RPBE-D3//r2SCAN+rVV10 predicts that AlMe3 adsorbed on α-cristobalite SiO2(101) with 2.4 OSiMe3 and 2.4 OH per nm² (associative (non-dissociative) adsorption at 0.61 nm⁻²) (remark: not checked against measurements; distant slab atoms move, so it may depend on the cell's size; one of several forms of this termination) has an energy of adsorption from one-half of an isolated hexamethyldialuminum molecule of -0.25 eV.
transition-state theory on r2SCAN+rVV10 gives the reaction Ru(PhEt)(Et-chd) → Ru(PhEt)* + Et-chd* (Ru(PhEt)(Et-chd) = (1-ethyl-1,4-cyclohexadiene)(ethylbenzene)ruthenium) at a full inhibitor layer of pyridine (bound by pyridine → pyridine*; 2.5 per nm²) on bare Ru(0001) (1.57 nm² cell, gas at 10 Pa) (remark: not checked against measurements; from a constrained structure, not a true saddle; the final products' energy is unknown; the inhibitors move aside, over an unknown barrier; with estimated vibrations) a base-10 logarithm of the per-site net rate in s⁻¹ at 150 °C, assuming no competing reactions of -47.1, a base-10 logarithm of the per-site net rate in s⁻¹ at 250 °C, assuming no competing reactions of -38.2 and a base-10 logarithm of the per-site net rate in s⁻¹ at 350 °C, assuming no competing reactions of -32.1.
DFT (r2SCAN) gives the Σ3 (111)[1-10] symmetric tilt grain boundary in bcc W (pulled along its normal at 0 K with the lateral lattice held, 30-site bicrystal 4.5 Å across at its narrowest with boundaries 14 Å apart, 450 eV cutoff) a mean lateral stress (at the highest normal stress, tension positive) of 30.1 GPa and a shear stress on the boundary plane (at the highest normal stress) of 0.0 GPa.
scalar-relativistic CCSD(T) gives an isolated system of one neutral iron atom and one neutral osmium atom (ΔE = E_pair − ΣE_atom, lowest electronic state identified) (remark: not checked against measurements; lacks spin-orbit coupling, which matters here; less sure, as one determinant describes the pair poorly) a pair potential V(r) at r = 1.4 Å of 14.65 eV, a pair potential V(r) at r = 1.5 Å of 8.088 eV, a pair potential V(r) at r = 1.6 Å of 4.295 eV, a pair potential V(r) at r = 1.8 Å of -0.017 eV and a pair potential V(r) at r = 2 Å of -1.199 eV.
r2SCAN + T-matrix and Boltzmann transport gives As at the Ga position in rhombohedral ZnInGaO4 in R3m, no. 160 (ordered structure, neutral charge state, defect concentration 1×10²⁰ cm⁻³) (remark: this method missed its lab check; the real, disordered material conducts heat much less well; rough, as an atom is too loosely held to be harmonic) an average mass-only phonon-defect scattering rate at 0.5 THz of 3.2e-05 ns⁻¹, an average mass-only phonon-defect scattering rate at 1 THz of 0.00050 ns⁻¹, an average mass-only phonon-defect scattering rate at 1.5 THz of 0.0027 ns⁻¹, an average mass-only phonon-defect scattering rate at 2 THz of 0.0084 ns⁻¹, an average mass-only phonon-defect scattering rate at 3 THz of 0.017 ns⁻¹ and an average mass-only phonon-defect scattering rate at 4 THz of 0.13 ns⁻¹.
r2SCAN+rVV10 predicts that a Pca2_1 HfO2 (101) slab in vacuum (12 cation layers) (3 adsorbed H2O per face in a 36 Å² cell, negative face given 1 H⁺ taken from the positive face, polar direction c) (remark: the same calculation in HSE06 missed its lab check; some molecules are loosely bound and turn easily; sensitive to the arrangement of H; the k-mesh can miss a band edge) has an ionization energy (IE) from the bulk VBM at the face with positive polarization charge of 6.97 eV and a bulk-based ionization potential (IP) of the negative polar face of 5.78 eV.
RPBE//rev-vdW-DF2 predicts that the elementary step Ta(CH3O)5(ads) + H(ads) → Ta(CH3O)4(ads) + CH3OH(ads) on the Si-terminated (10-12) surface of TaSi2 (remark: this method puts whole depositions too far uphill) has a reaction energy at infinite separation of the adsorbed species of -0.63 eV.
transition-state theory on r2SCAN+rVV10 gives the etch step (*Si)(*SiH)2SiH + HF(g) → (*SiH)2SiHF + *SiH (HF breaking the Si-Si back bond) on hydrogen-terminated silicon (110) with one Si-H bond per top-layer atom (computational cell spanning 1.25 nm² in the surface plane) (remark: this method missed its lab check on barriers) a log10 of the rate of passage through the TS in s⁻¹ per free site from the gas-phase reactant at 1 Torr and 25 °C of -24.7, a log10 of the rate of passage through the TS in s⁻¹ per free site from the gas-phase reactant at 1 Torr and 250 °C of -12.6, a log10 of the rate of passage through the TS in s⁻¹ per free site from the gas-phase reactant at 1 Torr and 600 °C of -6.2 and a common logarithm of the rate coefficient in s⁻¹ for crossing the barrier from the adsorbed state at 25 °C of -18.4.
rev-vdW-DF2 gives HCHO adsorbed on bare Cu(111) (coverage 1.14 per nm², intact) a length of the shortest adsorbate-to-surface C-Cu bond of 2.08 Å.
scalar-relativistic PBE0 predicts that an isolated system of one neutral chlorine atom and one neutral copper atom (ΔE = E_pair − ΣE_atom, lowest electronic state identified) (remark: not checked against measurements) has a pair potential V(r) at r = 1.1 Å of 37.13 eV, a pair potential V(r) at r = 1.2 Å of 22.41 eV, a pair potential V(r) at r = 1.3 Å of 12.67 eV, a pair potential V(r) at r = 1.4 Å of 6.252 eV, a pair potential V(r) at r = 1.5 Å of 2.097 eV and a pair potential V(r) at r = 1.6 Å of -0.525 eV.